DFT results

| formula | space group | system | functional | calculated energy band gap [eV] |
|---|---|---|---|---|
| Ti3Co3Si2Ge | P-6 | +1% biaxial strain in the (0001) plane | PBEsol | 0.00 |
| Ag3In4 | I4/mmm | uniaxial strain ε = +1.5% along [001] | r2SCAN+D3(BJ)-ATM | 0.00 |
| ordered In0.25Ga0.375Al0.375N | Pm | Pm site ordering, fraction of unlike pairs = 53% | LAK | 1.82 |
| KAuSeO6 | P312 | at 4 GPa | MS2 | 1.95 |